Calculated properties

Calculations on the hcp Ru Σ7 (21-30)[0001] symmetric tilt GB with Sn at the boundary (number of solute atoms per unit GB area = 1.64 nm⁻²) with r2SCAN (remark: this method missed its lab check) yield a segregation energy from its most stable site in bulk Ru (negative if bound) (most stable site) of -1.57 eV.